gamma-TaNO; HSE (remark: doubtful: it includes the strain energy of another functional's geometry); ΔE (vs. P21/c phase): 29.07 meV atom⁻¹